Calculated properties

[WO3(C9H6NO)(OH)]2- in aqueous media, octahedral, singlet, ligand bound by 1 phenolic O and 1 ring N; ligand, in any protonation state: 8-hydroxyquinolinate by ωB97M-V/SMD//B3LYP-D4 with 12 explicit outer waters → total intrinsic atomic orbital charge on the outer waters -0.59 e
[TaO(HPO4)(OH)3(H2O)]2- in aqueous media, octahedral, singlet, ligand bound by 1 phosphoryl O, protonated at phosphoryl O; ligand, in any protonation state: phosphate by ωB97M-V/SMD//B3LYP-D4 with 12 explicit outer waters → total intrinsic atomic orbital charge on the outer waters -0.50 e
[Ru(C2O4)2(H2O)2]2- in aqueous media, octahedral, singlet, ligand bound by 4 carboxyl O; ligand, in any protonation state: oxalate by ωB97M-V/SMD//B3LYP-D4 with 12 explicit outer waters → total intrinsic atomic orbital charge on the outer waters -0.44 e
[Co(C10H8N2)(H2O)4]2+ (solvent: water), octahedral, quartet, ligand bound by 2 ring N; ligand, in any protonation state: 2,2′-bipyridine by ωB97M-V/SMD//B3LYP-D4 with 12 explicit outer waters → total intrinsic atomic orbital charge on the outer waters 0.40 e
[Ti(C2H8O7P2)(OH)2(H2O)2]2+ (solvent: water), octahedral, singlet, ligand bound by 2 phosphoryl O, protonated at alcohol O and phosphoryl O ×4; ligand, in any protonation state: 1-hydroxyethane-1,1-diphosphonate by ωB97M-V/SMD//B3LYP-D4 with 12 explicit outer waters (remark: a species often fell apart among outer waters) → total intrinsic atomic orbital charge on the outer waters 0.99 e
aqueous species Co(C6H12NO4)(H2O)2⁺, octahedral, quartet, ligand bound by 2 alcohol OH, 1 amine N and 1 carboxyl O, protonated at coordinated alcohol O ×2; ligand, in any protonation state: bicinate by ωB97M-V/SMD//B3LYP-D4 with 12 explicit outer waters → total intrinsic atomic orbital charge on the outer waters 0.21 e
[Sn(C2H3O2)2(OH)2(H2O)2] dissolved in water, octahedral, singlet, ligand bound by 2 carboxyl O; ligand, in any protonation state: acetate by ωB97M-V/SMD//B3LYP-D4 with 12 explicit outer waters → total intrinsic atomic orbital charge on the outer waters -0.04 e
[Zr(C5H7O2)2(OH)2] dissolved in water, octahedral, singlet, ligand bound by 4 carbonyl O; ligand, in any protonation state: acetylacetonate by ωB97M-V/SMD//B3LYP-D4 with 12 explicit outer waters → total intrinsic atomic orbital charge on the outer waters -0.19 e
aqueous species Ta(C4H3O5)(OH)3⁻, octahedral, singlet, ligand bound by 1 alcohol O and 2 carboxyl O; ligand, in any protonation state: L-malate by ωB97M-V/SMD//B3LYP-D4 with 12 explicit outer waters → total intrinsic atomic orbital charge on the outer waters -0.16 e
[Ce(C5H7O2)(OH)(H2O)6]2+ (solvent: water), tricapped trigonal prismatic, singlet, ligand bound by 2 carbonyl O; ligand, in any protonation state: acetylacetonate by ωB97M-V/SMD//B3LYP-D4 with 12 explicit outer waters → total intrinsic atomic orbital charge on the outer waters 0.38 e
[Ru(CH2N5)(CH3N5)(OH)2(H2O)2] dissolved in water, octahedral, doublet, ligand bound by 2 ring N, protonated at ring N; ligand, in any protonation state: 5-aminotetrazolate by ωB97M-V/SMD//B3LYP-D4 with 12 explicit outer waters → total intrinsic atomic orbital charge on the outer waters -0.09 e
aqueous [CeCl2(OH)(H2O)5], dodecahedral, doublet by ωB97M-V/SMD//B3LYP-D4 with 12 explicit outer waters → total intrinsic atomic orbital charge on the outer waters -0.04 e
[V(C5H7O2)(H2O)4]2+ (solvent: water), octahedral, triplet, ligand bound by 2 carbonyl O; ligand, in any protonation state: acetylacetonate by ωB97M-V/SMD//B3LYP-D4 with 12 explicit outer waters → total intrinsic atomic orbital charge on the outer waters 0.60 e
aqueous [Zr(C7H5O2)(OH)3(H2O)2], octahedral, singlet, ligand bound by 1 carboxyl O; ligand, in any protonation state: benzoate by ωB97M-V/SMD//B3LYP-D4 with 12 explicit outer waters → total intrinsic atomic orbital charge on the outer waters 0.15 e
[Ba(HPO4)(H2O)7] dissolved in water, dodecahedral, singlet, ligand bound by 1 phosphoryl O, protonated at phosphoryl O; ligand, in any protonation state: phosphate by ωB97M-V/SMD//B3LYP-D4 with 12 explicit outer waters → total intrinsic atomic orbital charge on the outer waters -0.05 e
[Cr(HSO4)(H2O)5]2+ (solvent: water), octahedral, quartet, ligand bound by 1 sulfuryl O, protonated at sulfuryl O; ligand, in any protonation state: sulfate by ωB97M-V/SMD//B3LYP-D4 with 12 explicit outer waters → total intrinsic atomic orbital charge on the outer waters 0.98 e
aqueous species WO2(H3SiO4)2(OH)(H2O)⁻, octahedral, singlet, ligand bound by 2 O, protonated at O ×6; ligand, in any protonation state: silicate by ωB97M-V/SMD//B3LYP-D4 with 12 explicit outer waters → total intrinsic atomic orbital charge on the outer waters -0.11 e
aqueous [Zr(C9H6NO)(OH)3(H2O)], octahedral, singlet, ligand bound by 1 phenolic O and 1 ring N; ligand, in any protonation state: 8-hydroxyquinolinate by ωB97M-V/SMD//B3LYP-D4 with 12 explicit outer waters → total intrinsic atomic orbital charge on the outer waters -0.07 e